Calculated properties

| Formula | Symmetry | Case | Functional | Density of states within about 0.2 eV of the Fermi energy [states/eV per atom] |
|---|---|---|---|---|
| RuRh2Pd(11-20) surface | R-3m, rhombohedral | 9.4 Å film | PBEsol | 1.370 |
| ThCuPO(101) surface | P4/nmm, tetragonal | 10.5 Å film | r²SCAN | 0.073 |